Calculated properties

crystal  space group  system  method  remark  result
Si  P63/mmc  glide on (10-10) with slip vector 1/3[-12-10], interlayer distance across the slip plane: 2.21 Å  PBEsol on r2SCAN geometries  not checked against measurements  unstable SFE with out-of-plane relaxation only 1496 mJ/m²
intermetallic CoAl  Pm-3m  glide on (110) with slip vector 1/2[1-11]  PBEsol on r2SCAN geometries  not checked against measurements  unstable stacking fault energy γ_usf with in-plane relaxation also allowed 1276 mJ/m²
BAs  F-43m  glide on (111) with slip vector 1/6[11-2], glide-set plane, 2% in-plane biaxial compression  r2SCAN meta-GGA  not checked against measurements  unstable SFE with out-of-plane relaxation only 2685 mJ/m²; normalised shear displacement at the peak of the γ-line, out-of-plane relaxation only 0.5; maximum restoring stress, relaxation along the plane normal only 47.76 GPa; generalised stacking fault energy at complete slip, with relaxation restricted to the normal direction 11.8 mJ/m²
gallium phosphide GaP  F-43m  glide on (111) with slip vector 1/2[1-10], shuffle set, n = 10×10²⁰ cm⁻³  HSE06 on r2SCAN geometries  not checked against measurements  unstable stacking fault energy γ_usf with in-plane relaxation also allowed 1083 mJ/m²
C  Fd-3m  slip by 1/2[1-10] on (111), in the shuffle set, under 3% compressive strain along the plane's normal, counting the work against that constant stress  HSE06 on r2SCAN geometries  not checked against measurements  unstable stacking fault energy γ_usf with in-plane relaxation also allowed 11348 mJ/m²
cadmium sulfide CdS  P63mc  glide on (10-10) with slip vector 1/3[-12-10], slip between the closely spaced atomic planes, d = 1.20 Å  r2SCAN meta-GGA  not checked against measurements  unstable stacking fault energy γ_usf with in-plane relaxation also allowed 919 mJ/m²; fractional slip displacement at the energy maximum, with lateral as well as normal relaxation 0.5
aluminum nitride AlN  P63mc  glide on (11-22) with slip vector 1/3[-1-123], interlayer distance across the slip plane: 1.01 Å  HSE06 on r2SCAN geometries  not checked against measurements  unstable stacking fault energy γ_usf with in-plane relaxation also allowed 3808 mJ/m²
zinc sulfide ZnS  F-43m  glide on (111) with slip vector 1/2[1-10], shuffle set, n = 10×10²⁰ cm⁻³  r2SCAN meta-GGA  not checked against measurements  unstable stacking fault energy γ_usf with in-plane relaxation also allowed 671 mJ/m²; fractional slip displacement at the energy maximum, with lateral as well as normal relaxation 0.5
Os  P63/mmc  glide on (10-10) with slip vector 1/3[-12-10], in-plane biaxial strain of +2% (positive = tensile)  PBEsol on r2SCAN geometries  not checked against measurements; the true top may lie between two points  unstable stacking fault energy γ_usf with in-plane relaxation also allowed 1600 mJ/m²
AlAs  F-43m  slip by 1/2[1-10] on (111), in the shuffle set, with 2×10²⁰ free electrons per cm³  r2SCAN meta-GGA  not checked against measurements  unstable SFE with out-of-plane relaxation only 1220 mJ/m²; normalised shear displacement at the peak of the γ-line, out-of-plane relaxation only 0.5; maximum restoring stress, relaxation along the plane normal only 10.03 GPa
CdTe  F-43m  slip by 1/2[1-10] on (111), in the shuffle set, under 3% tensile strain along the plane's normal, counting the work against that constant stress  LDA on r2SCAN geometries  not checked against measurements  unstable stacking fault energy γ_usf with in-plane relaxation also allowed 463 mJ/m²
TiAl  P4/mmm  slip by 1/6[11-2] on (111), under 2% tensile biaxial strain in the plane  LDA on r2SCAN geometries  not checked against measurements  unstable SFE with out-of-plane relaxation only 368 mJ/m²; generalised stacking fault energy at complete slip, with relaxation restricted to the normal direction 169 mJ/m²
indium phosphide InP  F-43m  glide on (111) with slip vector 1/2[1-10], shuffle-type slip, both in-plane axes shortened by 2%  HSE06 on r2SCAN geometries  not checked against measurements  unstable SFE with out-of-plane relaxation only 1004 mJ/m²
AlSb  F-43m  slip by 1/2[1-10] on (111), in the shuffle set, with 10×10²⁰ free holes per cm³  PBEsol on r2SCAN geometries  not checked against measurements  unstable stacking fault energy γ_usf with in-plane relaxation also allowed 679 mJ/m²
zinc selenide ZnSe  F-43m  glide on (111) with slip vector 1/2[1-10], shuffle plane, 3% tension along the slip-plane normal, work done against that constant stress included  LDA on r2SCAN geometries  not checked against measurements  unstable stacking fault energy γ_usf with in-plane relaxation also allowed 791 mJ/m²
nickel silicide NiSi2  Fm-3m  slip along [100] on the (001) plane, interplanar spacing at the slip plane 1.39 Å, 2% biaxial compressive strain in the slip plane  PBEsol on r2SCAN geometries  not checked against measurements  unstable stacking fault energy γ_usf with in-plane relaxation also allowed 1577 mJ/m²
Re  P63/mmc  slip by 1/3[1-100] on (0001), under 3% tensile strain along the plane's normal, counting the work against that constant stress  r2SCAN meta-GGA  not checked against measurements; the crystal is soft or unstable, so it depends on the cell's height  unstable SFE with out-of-plane relaxation only 548 mJ/m²; normalised shear displacement at the peak of the γ-line, out-of-plane relaxation only 0.57; maximum restoring stress, relaxation along the plane normal only 9.56 GPa; generalised stacking fault energy at complete slip, with relaxation restricted to the normal direction 173 mJ/m²
BN  F-43m  slip by 1/6[11-2] on (111), in the glide set, under 3% compressive strain along the plane's normal, counting the work against that constant stress  LDA on r2SCAN geometries  not checked against measurements  unstable SFE with out-of-plane relaxation only 4056 mJ/m²; generalised stacking fault energy at complete slip, with relaxation restricted to the normal direction 328 mJ/m²
nickel silicide Ni3Si  Pm-3m  glide on (111) with slip vector 1/2[1-10], interlayer distance across the slip plane: 2.00 Å  LDA on r2SCAN geometries  not checked against measurements  unstable stacking fault energy γ_usf with in-plane relaxation also allowed 956 mJ/m²
In  I4/mmm  slip by 1/2[11-1] on (011)  RPBE on r2SCAN geometries  not checked against measurements  unstable SFE with out-of-plane relaxation only 65.4 mJ/m²
Zr  P63/mmc  glide on (0001) with slip vector 1/3[1-100]  LDA on r2SCAN geometries  not checked against measurements  unstable SFE with out-of-plane relaxation only 218 mJ/m²; generalised stacking fault energy at complete slip, with relaxation restricted to the normal direction 181 mJ/m²
RuGa  Pm-3m  slip by 1/2[1-11] on (110)  RPBE on r2SCAN geometries  not checked against measurements  unstable stacking fault energy γ_usf with in-plane relaxation also allowed 578 mJ/m²
TiSi2  P6222  slip by 1/3[2-1-10] on (01-10), between atomic planes 0.66 Å apart  r2SCAN meta-GGA  not checked against measurements  unstable SFE with out-of-plane relaxation only 2146 mJ/m²; normalised shear displacement at the peak of the γ-line, out-of-plane relaxation only 0.31; maximum restoring stress, relaxation along the plane normal only 28.32 GPa
RhAl  Pm-3m  slip by 1/2[1-11] on (110)  LDA on r2SCAN geometries  not checked against measurements; the energy rises all the way to the end  unstable SFE with out-of-plane relaxation only 1322 mJ/m²
intermetallic FeAl  Pm-3m  glide on (110) with slip vector 1/2[1-11]  r2SCAN meta-GGA  not checked against measurements  unstable SFE with out-of-plane relaxation only 806 mJ/m²; normalised shear displacement at the peak of the γ-line, out-of-plane relaxation only 0.5; maximum restoring stress, relaxation along the plane normal only 10.90 GPa; generalised stacking fault energy at complete slip, with relaxation restricted to the normal direction 107 mJ/m²
intermetallic Cu3Au  Pm-3m  glide on (111) with slip vector 1/2[1-10], slip between atomic layers 2.09 Å apart, 3% compression along the plane normal, energies as enthalpies at fixed normal stress  PBEsol on r2SCAN geometries  not checked against measurements  unstable stacking fault energy γ_usf with in-plane relaxation also allowed 382 mJ/m²
SiC  F-43m  slip by 1/2[1-10] on (111), in the shuffle set, under 2% tensile biaxial strain in the plane  LDA on r2SCAN geometries  not checked against measurements  unstable SFE with out-of-plane relaxation only 3898 mJ/m²
lead telluride PbTe  Fm-3m  glide on (111) with slip vector 1/2[1-10]  PBEsol on r2SCAN geometries  not checked against measurements; the crystal is soft or unstable, so it depends on the cell's height  unstable stacking fault energy γ_usf with in-plane relaxation also allowed 322 mJ/m²
calcium fluoride CaF2  Fm-3m  glide on (111) with slip vector 1/2[1-10], interlayer distance across the slip plane: 1.57 Å  r2SCAN meta-GGA  not checked against measurements  unstable SFE with out-of-plane relaxation only 978 mJ/m²; normalised shear displacement at the peak of the γ-line, out-of-plane relaxation only 0.5; maximum restoring stress, relaxation along the plane normal only 12.19 GPa
TiAl3  I4/mmm  slip by 1/2[11-1] on (112), between atomic planes 2.29 Å apart  RPBE on r2SCAN geometries  not checked against measurements  unstable SFE with out-of-plane relaxation only 1390 mJ/m²
gallium nitride GaN  P63mc  glide on (10-10) with slip vector 1/3[-12-10], slip between atomic layers 1.82 Å apart, 2% in-plane biaxial tension  r2SCAN meta-GGA  not checked against measurements  unstable stacking fault energy γ_usf with in-plane relaxation also allowed 2606 mJ/m²; fractional slip displacement at the energy maximum, with lateral as well as normal relaxation 0.5
indium antimonide InSb  F-43m  glide on (111) with slip vector 1/2[1-10], shuffle set, 2% biaxial tensile strain in the slip plane  HSE06 on r2SCAN geometries  not checked against measurements; the cell has little or no gap  unstable SFE with out-of-plane relaxation only 805 mJ/m²